| Formula | Symmetry | Case | Functional | Remark | Highest Γ-point phonon frequency [1/cm] |
|---|---|---|---|---|---|
| ordered Sc0.75In0.25N | Pmmm | (010) in-plane biaxial strain of +2.4% | PET-OMat-S+D3(BJ) (machine-learned potential) | without LO-TO splitting | 569 |
| Sr2CdO3 | Imm2 | under biaxial strain of +2.4% in the (001) plane, other dimensions fixed | r²SCAN | doubtful: the cells may differ in a second way, such as a distortion that only some of them made, so their differences needn't come from the stated change; without LO-TO splitting | 451 |
| TiNbV4 | F-43m | - | GGA-PBEsol | without LO-TO splitting | 352 |
| Ti2Ni | I4/mmm | -1.2% biaxial strain in the (001) plane | GGA-PBEsol | without LO-TO splitting | 328 |
| Co3Ga2Ge | Cmmm | +3.6% shear deformation between [100] and [001] | GGA-PBEsol | without LO-TO splitting | 274 |
| Mg3Ir2RhAl3 | P-62m | - | GGA-PBEsol | without LO-TO splitting | 379 |
| NbRhAl2 | P4/mmm | - | HSE | without LO-TO splitting | 389 |
| Sn3Si2 | R-3m | - | PET-OMat-S (machine-learned potential) | without LO-TO splitting | 431 |
| Au5GeSb | P4/mmm | - | GGA-PBEsol | without LO-TO splitting | 171 |
| PbSi5C6 | Pmm2 | - | GFN1-xTB (tight binding) | without LO-TO splitting | 839 |
| HgSiF6 | R-3 | at the lattice parameters of HgGeF6 | PBE0 | without LO-TO splitting | 685 |
| V3Cr | P4/mmm | - | PET-OMat-S (machine-learned potential) | without LO-TO splitting | 296 |
| Ag2HgSiS2Se2 | Fmm2 | - | r²SCAN | without LO-TO splitting | 480 |
| TiWPt6 | P-6m2 | - | GGA-PBEsol | without LO-TO splitting | 198 |
| NbAuAl2 | P4/mmm | - | GGA-PBEsol | without LO-TO splitting | 328 |
| Ag2In2SnSb | P-4m2 | - | MACE-MPA-0 (machine-learned potential) | without LO-TO splitting | 121 |